r²SCAN+rVV10 predicts that HgZnSe₂ (space group R3m, no. 160) has an incompressibility of 59 GPa. r²SCAN+rVV10 predicts that Zn₄TeS₃ (space group Pmn2₁, no. 31) has an incompressibility of 72 GPa. r²SCAN+rVV10 gives Zn₃In₂S₆ (space group P3m1, no. 156) an incompressibility of 68 GPa. DFT (r2SCAN) predicts that Sc₃SiC (space group Pm3̄m, no. 221) has an incompressibility of 114 GPa.